DFT results

B<sub>3</sub>PAsSb (No. 156) by DFT (r2SCAN) -> ρ 4.983 g/cm3, mean nearest-neighbor separation 2.040 Å, unit cell dimension a 3.443 Å, unit cell dimension c 8.445 Å, average B-site bond length (4 nearest neighbors) 2.111 Å
MgAlIn2 (I-4m2), -3% biaxial strain in the (001) plane by hybrid DFT (HSE06) -> calculated energy gap 0.00 eV
CsBiS<sub>2</sub> (No. 160) by SCAN -> average electron effective mass 0.25 mₑ
TiTaCu2 (Fm-3m) by DFT (LDA) -> electronic DOS in a window of about ±0.2 eV centered on the Fermi energy 1.138 states/eV per atom, mean magnitude of the group velocity on the Fermi surface 2.151 10⁵ m/s, polycrystalline shear modulus in the Voigt-Reuss-Hill approximation 30.94 GPa, Hill-averaged Young's modulus 88.00 GPa, elastic modulus C<sub>11</sub> 201.1 GPa, elastic modulus C<sub>12</sub> 182.7 GPa
TiZnBi (I4/mmm) by PET-OMat-S (machine-learned potential) -> bulk modulus K 60 GPa
BaSnTe (No. 187) by r²SCAN+rVV10 -> electronic DOS in a window of about ±0.2 eV centered on the Fermi energy 0.595 states/eV per atom, mean magnitude of the group velocity on the Fermi surface 5.238 10⁵ m/s
Pb<sub>2</sub>Zn<sub>3</sub>S<sub>2</sub>Te<sub>3</sub> (No. 160) by r²SCAN+rVV10 -> calculated E<sub>g</sub>^dir 0.679 eV
NaLi3Br4 (Pm-3m) by DFT-PBEsol (remark: doubtful) -> m<sub>h</sub>* (harmonic average over directions) 0.867 mₑ
Si<sub>3</sub>CGe<sub>2</sub> (No. 119) by HSEsol -> electronic DOS in a window of about ±0.2 eV centered on the Fermi energy 0.023 states/eV per atom
LaSbO<sub>4</sub> (No. 15) by DFT-PBEsol (remark: without LO-TO splitting) -> highest-frequency Γ mode without LO–TO splitting 691 1/cm
RbAuO<sub>2</sub> (No. 12) by DFT (r2SCAN) -> m<sub>h</sub>* (harmonic average over directions) 1.522 mₑ, median of the energy distribution of optical transitions 6.311 eV
MnTiF6 (P-1) by DD-r²SCANH -> magnetization M 0.00 μ_B/atom
BaAl2SnO6 (R-3) by DFT (r2SCAN) -> average volume per atom 14.2 A^3/atom
ScTiNi4 (F-43m) by MACE-MPA-0 (machine-learned potential) -> bulk modulus K 170 GPa
Y<sub>2</sub>ScInN<sub>4</sub> (No. 99), +2% biaxial strain in the (001) plane, other dimensions held by hybrid DFT (HSE06) -> calculated energy gap 1.51 eV
Sc<sub>2</sub>InAlN<sub>4</sub> (No. 99) by MGGAC -> m<sub>h</sub>* (harmonic average over directions) 0.614 mₑ
RbZnAlBr<sub>6</sub> (No. 149) by DFT-PBEsol -> average electron effective mass 0.35 mₑ
VFeCoGa (F-43m) by PBEsol+DMFT -> largest paramagnetic-state d-shell local moment at long times 0.579 μ_B, max. instantaneous d moment 1.797 μ_B, quasiparticle mass enhancement 1.815
ordered Cd<sub>0.5</sub>Zn<sub>0.5</sub>S (No. 115), at 1.5 GPa by optPBE-vdW -> average volume per atom 22.7 A^3/atom
In<sub>3</sub>P<sub>2</sub>As (No. 119) by SCAN+rVV10 -> E<sub>f</sub> -0.30 eV/atom
MgSn<sub>2</sub>Bi<sub>2</sub> (No. 36) by hybrid DFT (HSE06) -> E<sub>f</sub> 0.02 eV/atom
Be2C3 (Pnnm) by DFT-PBEsol -> average electron effective mass 0.35 mₑ
Hg<sub>8</sub>S<sub>3</sub>SeTe<sub>4</sub> (No. 156) by hybrid DFT (HSE06) -> calculated energy gap 0.00 eV
VP<sub>4</sub> (No. 12) by DFT (r2SCAN) -> bulk resistivity at room temperature 16.4 μΩ-cm
MgAs<sub>2</sub> (No. 98) by PBEsol+D3(BJ) -> calculated energy gap 0.73 eV
Mg<sub>4</sub>CuGa (No. 97) by DFT (r2SCAN) -> unit cell dimension a 6.616 Å, unit cell dimension c 5.173 Å, ρ 3.381 g/cm3, mean nearest-neighbor separation 2.725 Å, smallest first-neighbour distance of copper 2.586 Å, maximum distance from Cu to its first-shell neighbors 2.795 Å
RbAu<sub>2</sub>PSe<sub>4</sub> (No. 23), at 1.5 GPa by hybrid DFT (HSE06) -> calculated energy gap 1.76 eV
WO<sub>3</sub> (No. 113), -0.75% biaxial strain in the (001) plane by DFT-PBEsol -> unit cell dimension a 7.518 Å
Ru<sub>2</sub>PtNi (No. 65), +0.8% biaxial strain in the (100) plane by DFT-PBEsol -> total EPC strength λ 0.658, mean free path of electrons at 300 K 3.360 nm
ScInN2 (P4/nmm) by SevenNet-0 (machine-learned potential) (remark: without LO-TO splitting) -> highest-frequency Γ mode without LO–TO splitting 484 1/cm
Cs3K2LiSb2 (R-3m) by DFT-PBEsol (remark: doubtful) -> average electronic part of the relative permittivity 7.017, direction-averaged n(0) 2.649
Ga<sub>2</sub>Al<sub>3</sub>P<sub>4</sub>As (No. 44), +2.4% biaxial strain in the (010) plane, other dimensions held by DFT (r2SCAN) (remark: without LO-TO splitting) -> highest-frequency Γ mode without LO–TO splitting 448 1/cm